Calculated properties

We ran DFT (r2SCAN) on the (001) surface of SnO2 (Pnma) (11.3 Å film) and found that its surface energy γ is 0.85 J m-2.

When Rh3IrV12 (Fm-3) is calculated with MACE-MPA-0 (machine-learned potential), the E_f is -0.36 eV per atom.

We ran optPBE-vdW on a neutral Ti vacancy (7-fold site) in Ti2Ni2Sn (P42/mnm) (40-atom cell) and found that its near-Fermi-level density of states (DOS, window half-width ≈ 0.4 eV) is 0.704 states/eV per atom.

We ran PBEsol+DMFT on In2CrSe2S2 (Imma) and found that its calculated bandgap is 0.00 eV.

We ran DFT (LDA) on PdLiKCl6 (P312) and found that its incompressibility is 23 GPa.

We ran vdW-DF-C09 on a (100)-oriented film of RhRuTaGe (about 8 Å thick) and found that its work function φ is 4.45 eV.

We ran PBEsol+D3(BJ) on La6SiGe2Se3 (C2/m) and found that its calculated energy gap between occupied and unoccupied states is 0.000 eV.

We ran DFT-PBEsol on a (10-10)-oriented Co2CdF6 surface (P-31m) (9.0 Å film) and found that its largest atomic spin magnetic moment is 2.608 μB.

When ZnCuPt2 (I4/mmm) is calculated with PET-MAD-S 1.6 (machine-learned potential), the volume per atom is 13.8 Å³ per atom.

We ran DFT (r2SCAN) on the point defect Sn_As in Cu3AsS4 (I-42m) (1 in 4) and found that its substitutional energy is -1.14 eV.

We ran hybrid DFT (HSE06) on Sr3BaS4 (P63/mmc) and found that its E_f is -2.18 eV per atom.

When a neutral S interstitial in MnSnIn4S8 (R3m) (28-atom cell, from the pure elements) is calculated with DFT (r2SCAN) (remark: not the ground state; doubtful), the formation energy is 1.31 eV.

We ran DFT-PBEsol on vanadium incorporated on the Hf sublattice (9-fold site) in PtMoHf2Si2 (Pmn21) (1 in 8) and found that its substitutional energy is 1.35 eV.

When the (11-20) surface of SrAu6Ge (R-3m) (17.1 Å film) is calculated with hybrid DFT (HSE06), the calculated bandgap is 0.00 eV.

When Ge substituting for Ta in KTaO3 (C2/m) (1 in 6) is calculated with DFT (r2SCAN), the substitutional energy is 7.03 eV.

When Rb2Al3 (I4/mmm) is calculated with PBEsol+D3(BJ) (remark: doubtful: it includes the strain energy of another functional's geometry), the E_f is 0.10 eV per atom.

When a (001)-oriented FeCa2N2 surface (C2/m) (11.2 Å film) is calculated with DFT-PBEsol (remark: not the ground state), the nearest-neighbor distance averaged over all atoms is 1.998 Å, the film thickness (nucleus to nucleus) is 9.956 Å and the minimum interatomic distance is 1.736 Å.

When CmPd3 (Pm-3m) is calculated with DFT-PBEsol (remark: not the ground state), the volume per atom is 17.1 Å³ per atom.

We ran N12-SX on InZnNO (Pca21) and found that its 50th-percentile optical transition energy is 6.984 eV.

We ran vdW-DF-cx on the (100) surface of YInO3 (Pnma) (8.7 Å film) and found that its EA is 4.06 eV.

When the point defect Ta_Sc[0] in Fe4TaSc (F-43m) (24-atom cell) is calculated with SOGGA, the near-Fermi-level density of states (DOS, window half-width ≈ 0.4 eV) is 0.960 states/eV per atom, the spin polarization near the Fermi level is -10.66 %, the total spin moment ms of the cell is 26.08 μB and the largest atomic spin magnetic moment is 1.898 μB.

When a (100) film of Ca2Au2Al (about 15 Å thick (on the ordered crystal's own axes), with Ag for the outermost Au) is calculated with DFT-PBEsol, the nearest-neighbor distance averaged over all atoms is 2.786 Å, the thickness t measured between outermost atomic centres is 12.84 Å and the nearest-neighbour separation between a substitutional atom and the host film is 2.604 Å.

When the point defect La_Ca (next to 1 Ca, 12 Pt and 3 Sr) in Pt8Ca3Sr (Cm) (1 in 9) is calculated with r²SCAN+SOC, the near-Fermi-level density of states (DOS, window half-width ≈ 0.4 eV) is 0.551 states/eV per atom.

We ran DFT (r2SCAN) on In5AgSe8 (P-42m) and found that its G_VRH is 14.55 GPa, its Hill-averaged Young's modulus is 37.49 GPa, its elastic stiffness constant C11 is 44.77 GPa, its elastic stiffness constant C12 is 30.71 GPa, its elastic stiffness constant C13 is 20.95 GPa and its elastic stiffness constant C33 is 36.55 GPa.

We ran rVV10 on the point defect S_Nb[0] in Pt3Nb2S8Se2 (P-3m1) (45-atom cell) and found that its average nearest-neighbor outward relaxation at the defect site is 0.145 Å and its maximum displacement of a host atom from its unrelaxed position is 0.492 Å.

When the point defect Ca_Mg in YLaMg (I4mm) (1 in 9) is calculated with DFT (r2SCAN), the substitutional energy is 0.47 eV.

We ran PET-OMat-S (machine-learned potential) on the point defect Se_S in ZnHg2STe2 (I-4m2) (1 in 5) and found that its substitutional energy is -0.19 eV.

When an ultrathin sheet of NbSe2Br2 (C2/m) (1 layer) is calculated with DFT (LDA), the EA is 4.25 eV.

When AgPdO2 (P2/m) is calculated with mBEEF, the calculated maximum bandgap in the neighbourhood of the Fermi energy is 0.328 eV and the calculated energy gap between occupied and unoccupied states is 0.328 eV.

When a (100)-oriented URb2O4 surface (I4/mmm) (4.3 Å film) is calculated with hybrid DFT (HSE06), the ionisation energy is 4.70 eV.

When Mg3Cd3Se4Te2 (P3m1) is calculated with mBJ, the calculated maximum bandgap in the neighbourhood of the Fermi energy is 1.684 eV and the calculated energy gap between occupied and unoccupied states is 1.684 eV.

We ran HSE12 on AuPd5 (C2/m) and found that its calculated bandgap is 0.00 eV.